Simulation summary

crystal  space group  case  theory  remark  result
titanium molybdenum tantalum silicide (TiMo$_{2}$TaSi$_{4}$)  Pmm2  W at the Mo position (next to 2 Mo, 6 Si and 4 Ta), 1 out of 8  SCAN  doubtful: it includes the strain energy of another functional's geometry  ΔE$_{sub}$ 0.45 eV
Ag-Ga-Al compound Ag$_{2}$GaAl$_{6}$  C2/m  neutral N interstitial, 27-site supercell  GAM  -  electronic density of states near the Fermi level (within about 0.4 eV) 0.375 states/eV per atom
Ti3SiC  Pnma  (001) surface, 17.6 Å film  r2SCAN+D3(BJ)-ATM  -  calculated band gap E$_{g}$ 0.00 eV
Ru-Pt compound RuPt$_{8}$  I4/mmm  (110) surface, t$_{film}$ = 11.7 Å  PET-OMAD-S (machine-learned potential)  -  specific surface energy 1.97 J m-2
RaAlO$_{6}$I  P312  neutral O self-interstitial, 27-site supercell  HSE06 hybrid DFT  doubtful: the cell's symmetry or starting geometry may have kept it from a lower structure  calculated largest energy gap near the Fermi level 2.048 eV; calculated HOMO-LUMO gap 1.627 eV; M$_{tot}$ per cell 2 Bohr magnetons; largest on-site spin moment 1.431 Bohr magnetons
Sr4O3F2  C2/m  (010) surface, 3.6 Å film  DFT (PBEsol)  -  specific surface energy 0.78 J m-2
cesium platinum nickel selenide (Cs$_{2}$Pt$_{2}$NiSe$_{4}$)  Fmmm  -  r2SCAN+rVV10  -  heat of formation -0.81 eV/atom
ordered Sr$_{0.5}$Ca$_{1.5}$Zn  P4mm  (110) surface, t$_{film}$ = 5.3 Å  HSE06 hybrid DFT  -  electron work function 2.71 eV
molybdenum manganese arsenide (MoMnAs)  -  (110) film, film thickness ~8 Å, plane indexed on the ordered lattice, Ti replacing the outermost Mn atoms  r2SCAN meta-GGA  -  electron work function 3.55 eV
ordered Ta$_{0.25}$Nb$_{1.75}$O$_{3}$  R3  -  r2SCAN meta-GGA  -  conduction-band effective mass 2.60 mₑ
hP12-WB$_{2}$  -  -  MS1  -  electronic density of states near the Fermi level (within about 0.4 eV) 0.259 states/eV per atom
Nb-W-Mo compound NbW$_{4}$Mo  Cmm2  -  HSE06 hybrid DFT  -  calculated band gap E$_{g}$ 0.00 eV